Computed values

Q: What does PBEsol, for the best-conducting or the mean polarisation give for BaPtBi (space group P6̄m2) (wavelength: 633, thickness: 10)?
A: The energy of the lowest plasmon for the best-conducting or the mean polarisation is 10.83 eV.

Q: What does PBEsol, for the best-conducting or the mean polarisation give for MgPtSi (space group F4̄3m) (wavelength: 633, thickness: 10) (remark: above a zero of ε1 at 2.85 eV that is too damped to count)?
A: The energy of the lowest plasmon for the best-conducting or the mean polarisation is 16.58 eV.

Q: What does PBEsol, for the best-conducting or the mean polarisation give for V2Pd (space group P4/nmm) (wavelength: 633, thickness: 10)?
A: The energy of the lowest plasmon for the best-conducting or the mean polarisation is 10.75 eV.

Q: What does r2SCAN+rVV10, for the best-conducting or the mean polarisation give for SrGa2Al2 (space group I4/mmm)?
A: The energy of the lowest plasmon for the best-conducting or the mean polarisation is 13.39 eV.

Task: estimate the r2SCAN, for the best-conducting or the mean polarisation result for Ti₂MoRu (space group Fm3̄m).
Answer: energy of the lowest plasmon for the best-conducting or the mean polarisation 10.85 eV

Task: estimate the r2SCAN+rVV10, for the best-conducting or the mean polarisation result for LiIn3Bi (space group I4mm).
Answer: energy of the lowest plasmon for the best-conducting or the mean polarisation 11.62 eV

Q: What does PBEsol, for the best-conducting or the mean polarisation give for Li12Zn3Al3Sn2 (space group Imm2) (wavelength: 800, thickness: 10)?
A: The energy of the lowest plasmon for the best-conducting or the mean polarisation is 1.83 eV.

Q: What does r2SCAN+rVV10, for the best-conducting or the mean polarisation give for ZrI₃ (space group P6₃/mcm)?
A: The energy of the lowest plasmon for the best-conducting or the mean polarisation is 1.55 eV.

Q: What does r2SCAN, for the best-conducting or the mean polarisation give for ordered Na₀.₅Li₁.₅AuIn (space group P4̄m2)?
A: The energy of the lowest plasmon for the best-conducting or the mean polarisation is 2.84 eV.

Task: estimate the r2SCAN, for the best-conducting or the mean polarisation result for NaCl-type ThSb.
Answer: energy of the lowest plasmon for the best-conducting or the mean polarisation 11.01 eV

Task: estimate the r2SCAN+rVV10, for the best-conducting or the mean polarisation result for KSc2Cu3P4 (space group P3m1) (remark: above a zero of ε1 at 1.48 eV that is too damped to count).
Answer: energy of the lowest plasmon for the best-conducting or the mean polarisation 15.86 eV

Q: What does PBE, for the best-conducting or the mean polarisation give for PtGaAl (space group F4̄3m) (wavelength: 800, thickness: 10)?
A: The energy of the lowest plasmon for the best-conducting or the mean polarisation is 15.44 eV.